Simulation summary

Formula & Space group & Case & Method & Remark & Result \\
\hline
rhombohedral Cd$_2$Zn$_3$STe$_4$ & R3m, no. 160 & - & r2SCAN+rVV10 & - & volume per atom 28.8 Å³ per atom \\
In3Ga2P5 & C2 & neutral Ga-on-P antisite (site 3 of 3), 30-atom cell, from the pure elements & DFT-LDA & doubtful: it includes the strain energy of another functional's geometry & ΔE$_f$ 2.22 eV \\
Ba4PBr5 & Immm & - & optB88-vdW & doubtful: it includes the strain energy of another functional's geometry & formation enthalpy -2.43 eV per atom \\
tetragonal Al₄GaInY₂ & P4/mmm & - & MACE-MPA-0 (machine-learned potential) & - & energy of mixing ΔE$_{mix}$ (reference states: YGaAl$_2$ and YInAl$_2$, both in space group P4/mmm) 2.230 meV/atom \\
monoclinic Ca$_2$HfPbO$_6$ (calcium hafnium lead oxide) & P2$_1$/c, no. 14 & (010) surface plane, d$_{slab}$ = 11.6 Å & HISS & doubtful: it includes the strain energy of another functional's geometry & specific surface energy 1.32 J m⁻² \\
orthorhombic In$_4$HgSe$_3$ (indium mercury selenide) & Pmn2$_1$, no. 31 & - & r2SCAN meta-GGA & - & near-Fermi-level density of states (DOS, window half-width ≈ 0.4 eV) 0.070 states/eV per atom \\
CsTaP₂O₈ & C2/m & Pᵢ⁰ defect, 48-atom cell & r2SCAN+D3(BJ)-ATM & - & total magnetization of the cell 1 μB; largest local spin magnetic moment μ$_{spin}$ 0.212 μB \\
YCu3P2 & P-3m1 & (11-20) surface, 7.9 Å film & GGA-PBEsol & doubtful & work function 3.85 eV \\
rhombohedral Sr-Mg-Sc-Au compound SrMg$_2$ScAu$_4$ & R$\bar{3}$m, no. 166 & neutral point defect $\mathrm{Mg_{Sc}}$, periodic cell with 32 atoms & DFT-LDA & - & near-Fermi-level density of states (DOS, window half-width ≈ 0.4 eV) 0.492 states/eV per atom \\
rhombohedral LaY$_2$B$_6$ (lanthanum yttrium boride) & R$\bar{3}$m, no. 166 & - & PET-OMat-S (machine-learned potential) & - & formation enthalpy -0.41 eV per atom \\
orthorhombic NbPtSi (niobium platinum silicide) & Pnma, no. 62 & - & r2SCAN meta-GGA & - & near-Fermi-level density of states (DOS, window half-width ≈ 0.4 eV) 0.527 states/eV per atom \\
monoclinic Bi$_2$Sb$_4$SeTe$_8$ & C2/m, no. 12 & atomically thin sheet, number of layers: 2 & SG4 & - & CBM depth below vacuum 4.40 eV \\
BBr₂KO₃Zn₂ & R32 & neutral missing B atom, 36-atom cell & r2SCAN+D4 & - & total magnetization of the cell 3 μB; largest local spin magnetic moment μ$_{spin}$ 0.785 μB \\
rhombohedral VCoSi (vanadium cobalt silicide) & R$\bar{3}$m, no. 166 & (11$\bar{2}$0) surface plane, d$_{slab}$ = 3.7 Å & r2SCAN meta-GGA & doubtful: the cells may be in different spin or electronic states, so their differences needn't come from the stated change & average nearest-neighbor distance ⟨d$_{NN}$⟩ 2.175 angstrom; slab thickness d between the centres of the outermost atoms 2.242 angstrom; minimum interatomic distance 2.152 angstrom \\
hexagonal Ru-Co compound Ru$_7$Co & P$\bar{6}$m2, no. 187 & - & r2SCAN meta-GGA & without LO-TO splitting & maximum zone-center phonon frequency (no LO-TO splitting) 267 1/cm \\
hexagonal Ru-Co-Ni compound Ru$_2$CoNi(11$\bar{2}$0) & P$\bar{6}$m2, no. 187 & d$_{slab}$ = 3.9 Å & PBEsol+DMFT & - & computed band gap 0.00 eV \\
monoclinic Ag$_2$HgBr$_2$I$_2$ & C2, no. 5 & - & r2SCAN+D3(BJ) & - & computed widest band gap in the vicinity of the Fermi level 1.475 eV; computed energy gap between occupied and unoccupied states 1.475 eV \\
RbTlZn2Sb2 & P-3m1 & - & MS-B86bl & - & hole conductivity effective mass (directional harmonic mean) 0.166 m_0 \\
rhombohedral Ca$_4$IrO$_6$ (calcium iridium oxide) & R$\bar{3}$c, no. 167 & point defect $\mathrm{Ga_{Ir}}$, site fraction 1/4 & r2SCAN+rVV10 & - & energy of substitution -2.80 eV \\
triclinic Cd$_2$CuP$_2$O$_8$(001) & P$\bar{1}$, no. 2 & d$_{slab}$ = 19.5 Å & HISS & - & CBM depth below vacuum 3.50 eV \\
L12 Ni$_3$Fe & - & point defect $\mathrm{Hf_{Fe}}$, site fraction 1/8 & TM & - & near-Fermi-level density of states (DOS, window half-width ≈ 0.4 eV) 0.745 states/eV per atom; spin polarisation near the Fermi level -54.88 %; total magnetization of the cell 34.89 μB; largest local spin magnetic moment μ$_{spin}$ 3.008 μB \\
tetragonal Ag$_4$SiO$_4$ & P4$_2$/n, no. 86 & point defect $\mathrm{Cr_{Si}}$, site fraction 1/4 & r2SCANh & - & computed widest band gap in the vicinity of the Fermi level 1.489 eV; computed energy gap between occupied and unoccupied states 1.489 eV; total magnetization of the cell 2 μB; largest local spin magnetic moment μ$_{spin}$ 1.825 μB \\
monoclinic CaP$_2$N$_4$ & Cc, no. 9 & - & r2SCAN+D3(BJ) & - & computed widest band gap in the vicinity of the Fermi level 4.131 eV; computed energy gap between occupied and unoccupied states 4.131 eV \\
trigonal AlNbCN & P3m1, no. 156 & point defect $\mathrm{Hf_{Nb}}$ (next to 1 C and 4 N), site fraction 1/12 & r2SCAN meta-GGA & - & near-Fermi-level density of states (DOS, window half-width ≈ 0.4 eV) 0.166 states/eV per atom \\
SbSe$_2$ & - & neutral point defect $\mathrm{V_{Se}}$ in a sheet, 48-atom simulation cell, Se-rich chemical potentials & r2SCAN meta-GGA & doubtful & ΔE$_f$ -0.07 eV \\
Fe6CoGe & R-3m & neutral Co vacancy, 32-atom cell, from the pure elements & GGA-PBEsol & - & ΔE$_f$ 2.39 eV \\
orthorhombic Ca$_2$SnSe$_4$ (calcium tin selenide) & Pbam, no. 55 & - & r2SCAN+SOC & doubtful & hole conductivity effective mass (directional harmonic mean) 0.944 m_0 \\
tetragonal MgPb$_2$HgSe$_4$ (magnesium lead mercury selenide) & I$\bar{4}$2m, no. 121 & - & GW (G0W0 from PBE) & - & computed band gap 1.25 eV \\
fcc Zr & - & - & r2SCAN-L & - & near-Fermi-level density of states (DOS, window half-width ≈ 0.2 eV) 1.510 states/eV per atom; mean Fermi speed 4.670 10⁵ m/s \\
tetragonal MnB (manganese boride) & I4$_1$/amd, no. 141 & - & SOGGA & - & total magnetization of the cell 27.91 μB; largest local spin magnetic moment μ$_{spin}$ 1.825 μB \\
rhombohedral perovskite KNbO$_3$ & - & point defect $\mathrm{Cd_{Nb}}$, site fraction 1/7 & HSE06 hybrid DFT & doubtful: it includes the strain energy of another functional's geometry & energy of substitution 12.59 eV \\
Co3Cu4Ni & Pm & - & SevenNet-l3i5 (machine-learned potential) & - & S-wave velocity of the polycrystalline material 2.751 km s⁻¹; Debye temperature (elastic) 410.2 K \\